Ca3Cu2FeO6 (space group P4/mmm), (001)-plane biaxial strain: +1.5% | GGA-PBEsol | lattice strain perpendicular to the (001) planes -0.632 %